First-principles data

strontium ruthenium aluminum oxide Sr2RuAlO6 (#225), Ba_Sr center, site fraction 1/8 by SCAN+rVV10 (remark: not the ground state) → net magnetic moment of the simulation cell (spin only) 12 Bohr magnetons, max. atomic spin moment ms 1.915 Bohr magnetons
W-Pt-Ni compound W2Pt4Ni3 (#12) by DFT-r2SCAN → cell length a 8.612 Å, b-axis lattice constant 3.785 Å, lattice constant c 7.993 Å, density 17.84 g/cc, mean NN distance 2.597 Å, cell angle beta (conventional cell) 108.9 deg
V-Cr-Co compound V4CrCo (#123), (110)-oriented surface, 8.2 Å slab by DFT (LDA) → electron work function 4.91 eV
Au-Ag-Zn-Al compound Au4AgZn2Al (#166), V_Au^{0} center (8-fold site), calculated in a cell of 32 atoms by HISS → density of states within about 0.4 eV of the Fermi energy 0.230 states/eV per atom
silver copper sulfide Ag4CuS2 (#166), (0001)-oriented surface, 21.3 Å slab by DFT (LDA) → theoretical band gap 0.00 eV
Cu4O4S3SeY4 (#107) by DFT-PBEsol → longitudinal sound speed in the polycrystalline material 5.165 km/s, transverse wave speed cT in a polycrystalline solid 2.723 km/s, Debye temperature from elastic constants 368.0 K
AsNb4P7Ta4 (#8), Ta_Nb^{0} center (site 3 of 4), 32-atom simulation cell, with respect to the elemental phases by DFT-r2SCAN → E_form 0.17 eV
Sc-Co-Au compound Sc5Co2Au (#69), Ni_Au center, site fraction 1/4 by DFT-HSE06 → substitution energy E_sub 1.11 eV